Calculated properties

Q: What does RPBE//r2SCAN+rVV10 give for the reaction O-Ta(OEt)4* + H2O → O-Ta(OH)(OEt)3* + EtOH (co-reactant's ligand exchange; following O-H* + Ta(OEt)5 → O-Ta(OEt)4* + EtOH; the grafted Ta is bonded to one O and one OH of the surface) on α-cristobalite SiO2(101) with 4.9 single silanols per nm² (1.63 nm² cell) (remark: r2SCAN+rVV10 missed its lab check on barriers; the path ends above the lowest product, and the step's own rise may be far lower)?
A: The maximum rise in energy from any state to a later one on the full reaction and desorption profile is 0.32 eV.